Relaxed structures from a DFT study of Tc on Ti's site in SrTiO3 (I4/mcm)

They can include metastable forms, forms that only their symmetry keeps from distorting, and reference structures, such as a clean host or a free molecule. Many lattices were held, and may come from another functional. Learned potentials proposed many of the starting structures, and made any amorphous part.

A supercell with the defect (78 O, 26 Sr, 1 Tc and 25 Ti atoms, charge -1, net moment 2 μB), relaxed in HSE06:
130
Lattice="11.0356 -5.5178 0 8.2767 8.2767 3.913 -2.7588 2.759 11.7386" pbc="T T T"
O 8.281 -2.743 1.94
O 11.043 -0.022 1.942
Sr 11.03 -2.744 1.97
Sr 2.781 0 1.961
O 5.51 -0.024 1.96
Sr 8.272 0.001 1.964
O 2.772 2.78 1.968
Sr 5.524 2.762 1.955
O 9.579 -4.227 3.911
Ti 8.255 -2.762 3.949
O 4.217 -1.472 3.926
O 9.748 -1.466 3.903
O 6.979 -1.307 3.918
O 12.501 -1.306 3.92
Ti 5.52 0.019 3.917
Ti 11.013 0.004 3.936
O 4.055 1.283 3.902
O 9.574 1.281 3.9
O 15.08 1.276 3.899
O 6.815 1.445 3.903
O 1.306 1.456 3.932
O 12.332 1.465 3.884
Ti 2.769 2.786 3.898
Ti 8.28 2.781 3.901
Ti 13.777 2.758 3.924
O 4.22 4.036 3.937
O 9.74 4.035 3.934
O 15.26 4.051 3.91
O 6.98 4.203 3.927
O 12.502 4.216 3.925
Ti 5.522 5.549 3.911
Ti 11.044 5.529 3.889
O 9.585 6.782 3.906
O 6.768 6.941 3.911
Tc 8.277 8.274 3.912
O 8.282 -2.773 5.844
O 11.051 0.015 5.846
Sr 11.032 -2.752 5.866
Sr 2.764 0.011 5.864
O 5.514 0.015 5.862
Sr 8.26 0.005 5.878
Sr 13.789 0.004 5.87
O 2.764 2.741 5.888
O 8.277 2.737 5.871
O 13.811 2.739 5.851
Sr 5.525 2.764 5.865
Sr 11.028 2.761 5.876
Sr 16.531 2.775 5.883
O 5.507 5.508 5.892
Sr 8.286 5.507 5.874
O 11.037 5.52 5.882
Sr 13.79 5.523 5.876
O 8.285 8.255 5.93
O 6.821 -1.458 7.793
O 9.593 -1.291 7.786
Ti 5.51 0.001 7.838
Ti 11.01 -0.01 7.846
O 6.981 1.294 7.834
O 12.512 1.3 7.805
O 15.264 1.45 7.836
O 4.216 1.453 7.836
O 9.745 1.454 7.827
Ti 2.774 2.784 7.806
Ti 8.269 2.769 7.828
Ti 13.763 2.752 7.846
O 6.821 4.046 7.82
O 12.346 4.047 7.812
O 1.302 4.051 7.813
O 4.051 4.203 7.845
O 9.578 4.208 7.815
O 15.108 4.214 7.794
Ti 5.529 5.548 7.807
Ti 11.034 5.536 7.816
Ti 8.284 8.302 7.792
Ti 8.256 -2.77 7.859
O 1.453 1.29 7.855
O 6.971 6.794 7.863
O 9.742 6.961 7.856
O 8.273 -2.746 9.721
Sr 2.762 0.002 9.775
O 5.521 -0.015 9.767
Sr 8.262 0.013 9.783
O 11.056 -0.004 9.757
Sr 0.021 2.751 9.766
O 2.749 2.765 9.797
Sr 5.518 2.763 9.778
O 8.285 2.765 9.777
Sr 11.02 2.759 9.79
O 13.799 2.763 9.761
Sr 2.757 5.523 9.782
O 5.512 5.488 9.802
Sr 8.285 5.52 9.777
O 11.046 5.487 9.786
Sr 13.782 5.517 9.791
Sr 5.514 8.28 9.783
O 8.279 8.277 9.807
O 9.79 -1.432 11.739
O 6.969 -1.274 11.744
Ti 11.022 -0.023 11.741
O 4.056 1.29 11.725
O 9.584 1.303 11.723
O 1.293 1.456 11.74
O 6.817 1.47 11.715
O 12.343 1.469 11.712
Ti 2.773 2.769 11.729
O 15.255 4.049 11.719
O 9.743 4.06 11.745
O 6.988 4.22 11.75
O 12.507 4.217 11.748
Ti 5.527 5.528 11.716
Ti 11.021 5.516 11.736
O 4.064 6.809 11.731
O 9.584 6.809 11.733
O 6.814 6.969 11.746
O 12.343 6.973 11.722
Ti 8.287 8.297 11.703
O 6.983 9.73 11.741
Ti 5.508 -0.006 11.763
Ti 13.771 2.749 11.755
Ti 8.265 2.752 11.752
O 4.227 4.04 11.765
O 1.48 4.228 11.751
O 13.791 2.726 13.683
Sr 11.023 2.761 13.694
O 5.518 5.526 13.707
Sr 8.275 5.522 13.687
O 11.05 5.528 13.69
Sr 13.77 5.525 13.69
O 8.277 8.249 13.71
Sr 5.519 8.263 13.675
